Calculated properties

V_O+H near the SiO2/Si0.75Ge0.25(001) interface, with the Si0.75Ge0.25 strained to Si (distance from interface 1 into the amorphous SiO2: 0.4 Å) was studied in HSE (remark: one site in one model; its depth differs with its charge; this method missed its lab check), where its transition level above valence band of Si0.75Ge0.25 (+1/0) equals 0.39 eV.